r2SCAN meta-GGA run on Ga4Ti2La in I4/mmm, (100)-oriented surface, 3.4 Å thick film finished: density of states within about 0.2 eV of the Fermi level = 1.512 states/eV per atom
r2SCAN meta-GGA run on Zr3N4 in R-3m, (11-20)-oriented surface, 5.1 Å thick film finished: electron affinity = 2.32 eV